First-principles data

| formula | symmetry | system | method | result |
|---|---|---|---|---|
| Ca4BiTe2Br | No. 139 | - | BEEF-vdW | elastic constant C44 15.99 GPa; Poisson's ratio (Hill average) 0.232; longitudinal speed of sound in a polycrystal 3.628 km/s; transverse speed of sound in a polycrystal 2.142 km/s; elastic Debye temperature 219.1 K |
| SrW2Si2C | No. 123 | - | HSE | calculated band gap 0.00 eV |
| HfSiC2 | No. 186 | at 5 GPa | PET-MAD-S 1.6 (machine-learned potential) | volume 12.7 Å³/atom |
| Ta3NbRh4In2 | No. 38 | +1.6% biaxial strain in the (010) plane, other dimensions held | PET-OMAD-S (machine-learned potential) | energy relative to the unstrained cell 9.296 meV/atom; mean in-plane stress, positive in tension 5.359 GPa |